Computed values

According to LDA, a bilayer of α-In2Se3-type Al2Te3 (fourfold side up) on α-In2Se3-type Al2Te3 (fourfold side down) sliding from AbBcA BcAaB to AbBcA CaBbC stacking (sites lettered from the bottom, anions in capitals) (remark: not checked against measurements; a change to the β form may be easier than sliding) has a sliding barrier (out of AbBcA BcAaB stacking) of 33.35 meV per unit cell, a sliding barrier per area (out of AbBcA BcAaB stacking) of 2.365 meV/Å² and a sliding barrier (out of AbBcA CaBbC stacking) of 12.91 meV per unit cell.
At the rev-vdW-DF2 level, a bilayer of α-In2Se3-type Al2Se3 (fourfold side down) sliding from AbBcA BcCaB to AbBcA CaAbC stacking (atomic planes listed from the bottom, A/B/C for anions and a/b/c for cations) (remark: not checked against measurements; rough, as the gap is nearly or fully closed; sensitive to the choice of valence shells; a change to the β form may be easier than sliding) shows a sliding barrier (out of AbBcA BcCaB stacking) of 18.32 meV per unit cell, a sliding barrier per area (out of AbBcA BcCaB stacking) of 1.493 meV/Å² and a sliding barrier (out of AbBcA CaAbC stacking) of 11.77 meV per unit cell.
According to r2SCAN+rVV10, an antiparallel bilayer of CdI2-type ZnCl2 on GaS sliding from AbbA BaC to AbbA CbA stacking (site order bottom to top, uppercase = anion, coherently strained layers) (remark: not checked against measurements) has a sliding barrier (out of AbbA BaC stacking) of 11.92 meV per unit cell, a sliding barrier per area (out of AbbA BaC stacking) of 1.087 meV/Å² and a sliding barrier (out of AbbA CbA stacking) of 10.08 meV per unit cell.